Simulation summary

PET-OMAD-S (machine-learned potential) gives hcp Re (remark: without LO-TO splitting) an ω_max(Γ) of 147 cm⁻¹.

DFT-LDA gives VZn3 (Pm-3m) (at 8 GPa) (remark: without LO-TO splitting) an ω_max(Γ) of 314 cm⁻¹.